DFT results

compound & space group & system & functional & result \\
\hline
CuNb2CS2 & P3m1 & (10-11) surface & DFT-r2SCAN & surface energy 1.00 J/m² \\
Ca5Ir3O12 (calcium iridium oxide) & No. 189 & double counting: following, kelvin: 600 & r2SCAN+DMFT at 600 K, paramagnetic & paramagnet's gap by DMFT 0.0 eV \\
Zn4SeS3 & R3m & - & DFT-r2SCAN & density 4.46 g/cm³; energy above competing phases 10 meV/atom; cohesive energy 3.10 eV/atom \\
Si2Te & No. 2 & scheme: MBD, parts: layers & HSE06 without dispersion (on r2SCAN+U+rVV10's structures) & exfoliation energy in HSE06 without a dispersion term 2.8 meV/Å² \\
CuZnZrTe3 & C2/m & (40-1) surface & DFT-r2SCAN & surface energy 0.26 J/m² \\
SrCeN2 (strontium cerium nitride) & No. 166 & - & DFT-HSE06 & calculated band gap 2.10 eV \\
Ca4MgFe8O17 (calcium magnesium iron oxide) & No. 1 & - & r2SCAN+U+rVV10 & density 4.31 g/cm³; energy above competing phases 26 meV/atom \\
Bi2Mg4O9 (bismuth magnesium oxide) & No. 165 & O-site vacancy & the study of a defect (r2SCAN, against HSE06's band edges) & defect's formation energy in mid-gap, under the growth that favours it 1.41 eV \\
Mg2TeSe & No. 122 & - & DFT-HSE06 & calculated least direct gap 3.27 eV; calculated band gap with spin-orbit coupling 3.08 eV \\
CsCl-type YRh & - & (221)-oriented surface & DFT-r2SCAN & work function 3.11 eV \\
AgBiS2 & Pnma & (001) surface & r2SCAN+rVV10 & surface energy 0.38 J/m² \\
Pb3(PO4)2 & No. 15 & - & DFT-HSE06 & calculated least direct gap 4.64 eV \\
MgZr8 & I4/mmm & (301) surface & DFT-r2SCAN & work function 4.13 eV \\
Bi4Te5S & No. 8 & - & DFT-HSE06 & calculated band gap 0.91 eV \\
TaVW & P4/nmm & (110) surface & DFT-r2SCAN & work function 4.82 eV \\
YIn3S6 (yttrium indium sulfide) & No. 146 & - & DFT-HSE06 & calculated least direct gap 2.20 eV; calculated band gap with spin-orbit coupling 2.06 eV \\